formula & space group & system & functional & bulk modulus K [GPa] \\
\hline
V2CrGaO6 & R3 & - & PET-OMat-S (machine-learned potential) & 196 \\
Nb2TaMo & Fm-3m & on the lattice of Nb2WMo & r2SCAN meta-GGA & 231 \\
Sc4RuCo2Zn & R-3m & - & MACE-MPA-0 (machine-learned potential) & 108 \\
BaPbGe2O6 & Fm-3m & on the lattice of SrPbGe2O6 & DFT (PBEsol) & 213 \\
Cs2ScCl5 & P4/mmm & - & PET-OMAD-S (machine-learned potential) & 12 \\
AgZn5 & P-62m & - & HSE06 hybrid DFT & 84 \\
CsBe2I5 & C2 & - & HSE12+SOC & 8 \\
CaCu2In2S5 & P1 & - & PET-OMAD-S (machine-learned potential) & 61 \\
CaMnF6 & R-3 & - & DFT (PBEsol) & 12 \\
Pd5Pt & P-62m & - & DFT (PBEsol) & 216 \\
ZnTiGa2 & P4/mmm & - & PET-MAD-S 1.6 (machine-learned potential) & 89 \\
Ba3Mg2Cu2As4 & P-3m1 & - & DFT (PBEsol) & 54 \\
Sc4TiCd5 & P4/mmm & - & DFT (PBEsol) & 80 \\
CsKGe2Bi2 & P3m1 & - & PET-OMat-S (machine-learned potential) & 19 \\
Co5CuAg6 & Cmmm & - & SevenNet-0 (machine-learned potential) & 111 \\
Hf2NbWC4 & C2/m & - & SevenNet-0 (machine-learned potential) & 289 \\